Simulation summary

crystal & space group & system & theory & result \\
\hline
CaIrO4 & P21/c & Pt substituting for Ir, 1 in 4 & r²SCAN & electronic density of states near the Fermi level (within about 0.4 eV) 0.430 states/eV per atom; DOS spin polarization near E$_{F}$ 44.86 %; cell spin magnetic moment 3.001 μ_B; maximum site-projected spin moment 0.955 μ_B \\
monoclinic Cs$_{2}$PbZn$_{2}$S$_{4}$ & C2/m, No. 12 & - & PBEsol & min. optical phonon freq. at Γ (imag. as negative) 44.35 cm⁻¹ \\
RbVBr$_{3}$ & - & thin (10$\bar{1}$0)-oriented layer, film thickness ~13 Å & HSE06 & maximum site-projected spin moment 2.662 μ_B \\
Co7Al & Fm-3m & neutral B interstitial, 32-atom cell, Al-rich & r²SCAN & formation energy E$_{f}$ 1.42 eV \\